Simulation summary

Ru(0001) surface covered by a quarter monolayer of oxygen on hcp sites in a (2×2) pattern, reaction Ru(EtCp)2 → C14H17Ru* + H* (by C-H scission, with the H going to the surface's O; Ru(EtCp)2 = bis(ethylcyclopentadienyl)ruthenium) at a full inhibitor layer of aniline (bound by aniline → C6H6N* + ½ H2; 4.0 per nm²), less one molecule per cell,, 1.76 nm² cell / r²SCAN+rVV10 (remark: an unconfirmed saddle) / qB(reacting Ru, TS) from Bader charge analysis 0.15 e / qB(reacting O, TS) from Bader charge analysis -0.96 e / qB(reacting C, TS) from Bader charge analysis -0.22 e / qB(reacting H, TS) from Bader charge analysis 0.08 e
pristine (110) surface of RuO2, reaction HfCl4 → HfCl3* + Cl*, 1.18 nm² cell / r²SCAN+rVV10 (remark: r2SCAN+rVV10's magnetism here may be an artefact) / qB(reacting Ru, TS) from Bader charge analysis 1.75 e / qB(reacting Hf, TS) from Bader charge analysis 2.52 e / qB(reacting Cl, TS) from Bader charge analysis -0.64 e
Cu(111) (clean surface), reaction Ru(acac)2(CO)2 → Ru(acac)(CO)2* + acac* (Ru(acac)2(CO)2 = bis(acetylacetonato)dicarbonylruthenium), 1.48 nm² cell / r²SCAN+rVV10 / qB(reacting Ru, TS) from Bader charge analysis 0.88 e